DFT results

(101) surface of α-cristobalite SiO₂ with 4.9 Q³ silanols/nm², band of the symmetric C-H stretch of CH2 bonded to two C (mixed with the C-H stretch of CH2 bonded to two C; the lower in wavenumber of 2 such; one mode per cell) at the reacting site after the step O-H* + Ir(EtCp)(cod) → O-Ir(cod)* + EtCpH (cod = 1,5-cyclooctadiene), simulation cell of 1.6 nm² / r2SCAN+rVV10 (remark: the product may have lower forms) / mean length of the stretching bonds 1.099 Å / Cartesian force constant between the bond's two atoms (along the bond) 28.2 eV/Å² / share of the named motion in the band 71 %